DFT results

1. pristine W(110), reaction MoCp2H2 → MoH(C5H5)2* + H* (MoCp2H2 = bis(cyclopentadienyl)dihydridomolybdenum) at a full inhibitor layer of butanethiol (bound by BuSH → C4H9S* + ½ H2; 6.1 per nm²), less one molecule per cell,, 1.48 nm² supercell, gas pressure 10 Pa: transition-state theory on r2SCAN+rVV10 (remark: not checked against measurements; from a constrained structure, not a true saddle; other bonds change too; the inhibitors move aside, over an unknown barrier; the reference layer relaxed to a lower form; the top may be a constrained point on the way into the layer; with estimated vibrations) log10 of the prefactor of the reaction from the adsorbed state in s⁻¹ (250 °C) 12.1, log10 of the rate constant of the reaction from the adsorbed state in s⁻¹ (250 °C) -6.1
2. amorphous HfO₂ with 6.7 OH/nm², reaction Si(nPr)Cl3 → Si(nPr)Cl2* + Cl* (Si(nPr)Cl3 = trichloro(propyl)silane), 1.19 nm² supercell, gas pressure 10 Pa: transition-state theory on ωB97M-V//r2SCAN+rVV10 (remark: r2SCAN+rVV10 missed its lab check on sticking probabilities; a lower path may exist; includes a rearrangement of the surface; one patch of a glass that a learned potential made; other bonds change too; with estimated vibrations) log10 of the rate constant of the reaction from the adsorbed state in s⁻¹ (250 °C) 7.6
3. bare TiN(100) surface, reaction [C2H2N3]* + Mo(CO)6 → [C2H2N3]Mo(CO)5* + CO at a full inhibitor layer of 1,2,4-triazole (bound by triazole → C2H2N3* + ½ H2; 5.6 per nm²), less one molecule per cell,, 1.78 nm² supercell, gas pressure 10 Pa: transition-state theory on r2SCAN+rVV10 (remark: not checked against measurements; from a constrained structure, not a true saddle; with estimated vibrations) Arrhenius activation energy of the reaction from the adsorbed state (250 °C) 1.54 eV, log10 of the prefactor of the reaction from the adsorbed state in s⁻¹ (250 °C) 10.6, log10 of the rate constant of the reaction from the adsorbed state in s⁻¹ (250 °C) -4.2, log10 of the reverse rate constant in s⁻¹ (250 °C) 5.3, log10 of the reaction probability per collision (250 °C) -12.6
4. amorphous SiO₂ with 4.1 OH/nm², H2 adsorbed on a full inhibitor layer of butanoic acid (bound by nPrCOOH + OH* → C4H7O2* + H2O; 3.4 per nm²), 1.45 nm² surface unit cell: r2SCAN+rVV10 (remark: one patch of a glass that a learned potential made; the slab has a lower form) shortest distance from the molecule's H to the surface's O 2.61 Å, net Bader charge of the adsorbed molecule 0.00 e
5. pristine Cu(110), reaction [C6H6N]* + MoO2Cl2 → Cl* + [C6H6N]MoO2Cl at a full inhibitor layer of aniline (bound by aniline → C6H6N* + ½ H2; 3.7 per nm²), 1.08 nm² surface unit cell: rev-vdW-DF2//r2SCAN+rVV10 (remark: not checked against measurements; from a constrained structure, not a true saddle; the top may be a constrained point on the way into the layer) transition-state energy (relative to the separated reactants) -0.02 eV
6. H/Ru(0001) (θ = 1 ML, fcc hollows), reaction MoOCl4 → MoOCl3* + Cl*, 1.01 nm² supercell, gas pressure 10 Pa: transition-state theory on r2SCAN+rVV10 (remark: this method missed its lab check on sticking probabilities; another reaction may be faster; crowded by its periodic images; the adsorbed molecule is an ion; the product can fall back, so it assumes a further step that takes 1 s; the saddle may be that of another motion) log10 of the net rate per site in s⁻¹, ignoring competing reactions (150 °C) -6.0, log10 of the net rate per site in s⁻¹, ignoring competing reactions (250 °C) -7.1, log10 of the net rate per site in s⁻¹, ignoring competing reactions (350 °C) -7.9, log10 of the net rate per site in s⁻¹, ignoring competing reactions (450 °C) -8.4